First-principles data

Pb6SnS3Se4 [P1] by PBEsol0+SOC (remark: doubtful: the k-mesh, or the interpolation on it, may be too coarse) → theoretical widest gap near the Fermi level 0.326 eV, theoretical gap between filled and empty levels 0.326 eV